Simulation summary

Task: estimate the DFT (r2SCAN) result for Ta-for-Al substitution at the Σ9 (221)[11̄0] STGB of CsCl-type NiAl (replacing the least crowded aluminum atom, one solute atom for every 0.74 nm²) (remark: not checked against measurements).
Answer: segregation energy relative to a substitutional site in bulk NiAl (negative = favorable segregation) -0.28 eV

Q: What does hybrid DFT (HSE06) give for a complex of substitutional Si on the B site and substitutional Si on the B site in cubic boron nitride (charge +1, spin 1/2, about C2v symmetry, nucleus: N with 4 B at 1.57 to 1.59 Å, 2.98 Å from the atom with the most spin, mean of 2 alike)?
A: The ¹⁴N isotropic hyperfine coupling constant is 9.41 MHz, the ¹⁴N anisotropic hyperfine constant b (A∥ = a + 2b) is 0.21 MHz, the C_Q(¹⁴N) is 0.32 MHz, the asymmetry of the EFG tensor is 0.59, the atomic spin population (Voronoi partitioning) is 0.003 electrons and the local s-channel spin population (PAW-sphere projection) is 0.003 electrons.

Q: What does hybrid DFT (HSE06) give for a Si vacancy with added H near the interface of HfO2/SiO2 on Si0.75Ge0.25(001) strained to Si (3.1 Å beneath interface 1 in Si₀.₇₅Ge₀.₂₅, upper (001) Si₀.₇₅Ge₀.₂₅–SiO₂ interface) (remark: one site in one model; the defect moves or rebonds away from this site; not checked against measurements)?
A: The E_bind(H) w.r.t. H_i 6.6 Å into Si₀.₇₅Ge₀.₂₅, positive if bound, E_F = E_midgap of Si₀.₇₅Ge₀.₂₅ is 2.34 eV and the binding energy (positive if bound) relative to interstitial H 6.6 Å into the Si₀.₇₅Ge₀.₂₅, Fermi level at the CBM of Si₀.₇₅Ge₀.₂₅ is 1.51 eV.

Task: estimate the TASK result for an As dangling bond (backed by one As, one Ga and one In) with added OH near the interface of Al₂O₃ on As-terminated In₀.₅Ga₀.₅As(001) (1.3 Å from interface 2 on the In₀.₅Ga₀.₅As side, bottom As-terminated In₀.₅Ga₀.₅As(001) surface in contact with Al₂O₃) (remark: one site in one model; a metastable level in HSE06; a lower structure may be missing; the passivant also bonds to other atoms; the passivant doesn't stay bonded at the defect; the defect moves or rebonds away from this site; its depth differs with its charge; the same calculation in HSE06 missed its lab check).
Answer: Fermi level position above the In₀.₅Ga₀.₅As VBM where the stable charge state changes between 0 and -1 0.20 eV

Q: What does rev-vdW-DF2 give for the surface reaction SiH₂Cl₂* → SiHCl₂* + H* on silicon-terminated Mo₃Si(110) precovered with 3.0 CO/nm² (1.35 nm² of surface per periodic cell) (remark: this method missed its lab check on clean surfaces' barriers; the top lies below the separated reactants or products)?
A: The activation barrier for the back reaction starting from separately adsorbed products is -0.01 eV, the saddle-point energy with respect to the gaseous reactant is -1.34 eV and the transition-state destabilization relative to the clean surface, both energies referenced to the gas (positive = less stable) is 0.07 eV.

Q: What does hybrid DFT (HSE06) give for the Ru interstitial in cubic scandium oxide (remark: this charge state isn't settled)?
A: The nearest-neighbor Ru-O distance (charge state +5) is 1.93 Å, the nearest-neighbor Ru-O distance (charge state +4) is 1.94 Å, the nearest-neighbor Ru-O distance (charge state +3) is 2.04 Å, the nearest-neighbor Ru-O distance (charge state +2) is 2.09 Å, the nearest-neighbor Ru-O distance (charge state +1) is 2.12 Å and the nearest-neighbor Ru-O distance (charge state 0) is 2.11 Å.

Q: What does DFT (r2SCAN) give for Li on Ga's site next to Si on Ga's site in beta-Ga2O3 (C2/m) (charge -1, on the Ga site with 4 O at 1.84 to 1.87 Å and the Ga site with 6 O at 1.94 to 2.07 Å, atom: Si with 4 O at 1.61 to 1.68 Å, part of the defect)?
A: The net Bader charge on Si in the ground state is 3.20 e.

Q: What does DFT (r2SCAN) give for the antipolar Pbca phase of Hf₀.₅Zr₀.₅O₂ with 6.25% cation-site La and 3.12% anion-site Cl substitution (fully relaxed, single Hf₁₅Zr₁₅La₂O₆₂Cl₂ SQS) (remark: not checked against measurements)?
A: The energy above the polar orthorhombic phase (Pca2_1) is -15.5 meV per formula unit.